DFT (LDA) gives Co2MoVP4 (P-6m2) (-1.5% uniaxial strain along [0001]) a near-Fermi-level density of states (DOS, window half-width ≈ 0.2 eV) of 0.460 states/eV per atom, an elastic strain energy of 2.916 meV per atom and a uniaxial tensile stress (negative in compression) of -4.736 GPa.

DFT-PBEsol predicts that AuAg3In4 (P3m1) has a near-Fermi-level density of states (DOS, window half-width ≈ 0.2 eV) of 0.323 states/eV per atom.

DFT-PBEsol gives ordered Hf0.75Zr0.25N (Cmmm) (+1.5% isotropic strain within the (001) plane) a near-Fermi-level density of states (DOS, window half-width ≈ 0.2 eV) of 0.305 states/eV per atom, an elastic strain energy of 8.311 meV per atom and an average of the two in-plane principal stresses (tension taken as positive) of 7.728 GPa.

DFT (LDA) predicts that Fe2B (I4/mcm) (remark: doubtful) has a near-Fermi-level density of states (DOS, window half-width ≈ 0.2 eV) of 1.057 states/eV per atom and a spin polarisation in the vicinity of the Fermi level of 18.34 %.

PBE+D3(BJ) gives cupric chloride (P4/mmm) a near-Fermi-level density of states (DOS, window half-width ≈ 0.2 eV) of 0.534 states/eV per atom, a ⟨vF⟩ of 4.389 10⁵ m/s and an energy relative to the R-3m phase of 183.5 meV per atom.

WC gives RuCo (R-3m) (remark: not the ground state) a near-Fermi-level density of states (DOS, window half-width ≈ 0.2 eV) of 1.385 states/eV per atom, a ⟨vF⟩ of 4.041 10⁵ m/s, a spin polarisation in the vicinity of the Fermi level of -5.55 % and a largest local spin magnetic moment μ_spin of 0.881 Bohr magnetons.

DFT-PBEsol gives NiAs-type titanium monotelluride a near-Fermi-level density of states (DOS, window half-width ≈ 0.2 eV) of 0.657 states/eV per atom and a ⟨vF⟩ of 2.484 10⁵ m/s.

PBE+D3 predicts that CeLaSb2Te2 (P4mm) (-1.5% [100] uniaxial strain) (remark: doubtful) has a near-Fermi-level density of states (DOS, window half-width ≈ 0.2 eV) of 1.043 states/eV per atom and a spin polarisation in the vicinity of the Fermi level of 73.48 %.

DFT-PBEsol predicts that ordered Sn0.5Ge0.25Si0.25 (Pmm2) (-0.75% [100] uniaxial strain) (remark: doubtful) has a near-Fermi-level density of states (DOS, window half-width ≈ 0.2 eV) of 0.083 states/eV per atom.

revPBE gives Mg2PdAl (F-43m) (in the unit cell of Li2PdAl) a near-Fermi-level density of states (DOS, window half-width ≈ 0.2 eV) of 0.236 states/eV per atom and a ⟨vF⟩ of 10.34 10⁵ m/s.

AM05 gives Bi2RuFeO6 (R3) (+3% isotropic strain within the (0001) plane) a near-Fermi-level density of states (DOS, window half-width ≈ 0.2 eV) of 0.563 states/eV per atom, a spin polarisation in the vicinity of the Fermi level of 34.19 % and a largest local spin magnetic moment μ_spin of 3.425 Bohr magnetons.

DFT (LDA) gives CuIn2 (Amm2) (at 2 GPa) a near-Fermi-level density of states (DOS, window half-width ≈ 0.2 eV) of 0.378 states/eV per atom.

DFT-r2SCAN gives ordered Hf0.5Ti0.5N (P-6m2) a near-Fermi-level density of states (DOS, window half-width ≈ 0.2 eV) of 0.471 states/eV per atom, a spin polarisation in the vicinity of the Fermi level of 23.77 % and a largest local spin magnetic moment μ_spin of 0.616 Bohr magnetons.

WC gives copper indium telluride (R-3m) a near-Fermi-level density of states (DOS, window half-width ≈ 0.2 eV) of 0.613 states/eV per atom and a ⟨vF⟩ of 6.332 10⁵ m/s.

DFT-PBEsol gives Au3Ag3Sn2 (Pmm2) a near-Fermi-level density of states (DOS, window half-width ≈ 0.2 eV) of 0.272 states/eV per atom.

DFT-PBEsol predicts that ordered HgZnSbBr0.5Cl0.5 (P3m1) has a near-Fermi-level density of states (DOS, window half-width ≈ 0.2 eV) of 0.188 states/eV per atom.